Q: What does AM05 give for WSnO$_5$ [Cc] (under uniaxial strain of -3% in the [010] direction) (remark: doubtful)?
A: The hole mass (harmonic mean over directions) is 7.956 m_e.

Task: estimate the r2SCAN result for Zn$_6$K$_2$O$_7$ [P4$_2$/mnm] (under biaxial strain of -1.5% in the (100) plane) (remark: doubtful).
Answer: hole mass (harmonic mean over directions) 1.407 m_e

When unstrained AgBr (Fm-3m) is measured, the hole mass is 1.1 m_e.
Q: What does r2SCAN give for zinc-blende silver(I) bromide (under biaxial strain of +0.5% in the (001) plane)?
A: The hole mass (harmonic mean over directions) is 0.649 m_e, the energy relative to the unstrained cell is 0.036 meV/atom and the mean in-plane stress, positive in tension is 0.031 GPa.

Q: What does PBEsol give for ZnMgTl$_2$H$_6$ [Fm-3m] (under biaxial strain of +0.8% in the (110) plane) (remark: doubtful)?
A: The hole mass (harmonic mean over directions) is 0.491 m_e.

Task: estimate the PBEsol result for SnCd$_2$SiO$_6$ [R3] (under biaxial strain of -2.4% in the (10-10) plane) (remark: doubtful).
Answer: hole mass (harmonic mean over directions) 2.598 m_e and energy relative to the unstrained cell 11.06 meV/atom

Q: What does BLYP give for a sheet of W3S5Se (+2.25% uniaxial strain along a shortest lattice vector)?
A: The hole mass (harmonic mean over directions) is 2.388 m_e.

Task: estimate the PBE result for Zn$_2$Hg$_2$PbS$_5$ [Imm2] (fixed CdHg$_2$Zn$_2$S$_5$ cell).
Answer: hole mass (harmonic mean over directions) 5.213 m_e

Q: What does PBE give for GdAlO3 [R-3c] (+2% uniaxial strain along [1-100]) (remark: doubtful: the cells may differ in a second way, such as a distortion that only some of them made, so their differences needn't come from the stated change)?
A: The hole mass (harmonic mean over directions) is 2.082 m_e, the energy relative to the unstrained cell is 3.220 meV/atom and the uniaxial stress, positive in tension is 5.488 GPa.

Q: What does PBEsol give for NaAgCl$_2$ [R-3m] (remark: doubtful)?
A: The hole mass (harmonic mean over directions) is 1.381 m_e.

Task: estimate the non-SCC DFTB+LJ (tight binding) result for BN (boron nitride) [P6$_3$/mmc] (ε$_{biax}$ = +1% in the (0001) plane, all other strains zero) (remark: doubtful).
Answer: hole mass (harmonic mean over directions) 1.008 m_e

As measured, unstrained C (diamond, Fd-3m) has a hole mass of 1.1 m_e (300 K).
Q: What does PBE give for C (carbon) [Fd-3m] (under biaxial strain of -0.5% in the (001) plane)?
A: The hole mass (harmonic mean over directions) is 0.345 m_e, the energy relative to the unstrained cell is 1.104 meV/atom and the mean in-plane stress, positive in tension is -5.840 GPa.

Task: estimate the LDA result for LiCs$_2$SbI$_6$ [Fm-3m] (remark: doubtful).
Answer: hole mass (harmonic mean over directions) 0.776 m_e

Task: estimate the PBE result for Sn$_2$PbBaO$_6$ [P4/mmm] (under uniaxial strain of -3% in the [110] direction) (remark: doubtful).
Answer: hole mass (harmonic mean over directions) 1.422 m_e

In the lab, CdS (phase not stated) shows a hole mass of 0.8 m_e (weighted average).
Task: estimate the LDA result for CdS (cadmium sulphide) [P6$_3$mc].
Answer: hole mass (harmonic mean over directions) 0.262 m_e

Task: estimate the PBEsol result for SnZrPbSrO$_6$ [I-4] (remark: doubtful).
Answer: hole mass (harmonic mean over directions) 1.633 m_e

Q: What does PBE give for AlGaAs$_2$ [P3m1]?
A: The hole mass (harmonic mean over directions) is 0.144 m_e.

Q: What does PBE give for SnPbCs$_2$I$_6$ [P4/m]?
A: The hole mass (harmonic mean over directions) is 0.111 m_e.

Q: What does r2SCAN give for ScLaZnO$_4$ [I4mm]?
A: The hole mass (harmonic mean over directions) is 0.718 m_e.

Task: estimate the WC result for Mg$_2$GeSiO$_6$ [Cc].
Answer: hole mass (harmonic mean over directions) 2.296 m_e

Q: What does LDA give for ferroelectric orthorhombic zirconium dioxide (under biaxial strain of +1% in the (100) plane)?
A: The hole mass (harmonic mean over directions) is 1.741 m_e.

Q: What does PBE give for AlGa$_6$N$_7$ [C2/m] (remark: doubtful)?
A: The hole mass (harmonic mean over directions) is 0.729 m_e.

Task: estimate the PBEsol result for Mg2AsI [R3m] (remark: doubtful).
Answer: hole mass (harmonic mean over directions) 0.313 m_e

Q: What does optB88-vdW give for W$_2$Se$_3$Te [P3m1] (under biaxial strain of -0.5% in the (0001) plane)?
A: The hole mass (harmonic mean over directions) is 1.072 m_e, the energy relative to the unstrained cell is 0.727 meV/atom and the mean in-plane stress, positive in tension is -1.011 GPa.

Task: estimate the PBE result for Al$_3$InSc$_4$N$_8$ [C2/m] (under uniaxial strain of -0.5% in the [100] direction).
Answer: hole mass (harmonic mean over directions) 0.466 m_e, energy relative to the unstrained cell 0.210 meV/atom and uniaxial stress, positive in tension -1.291 GPa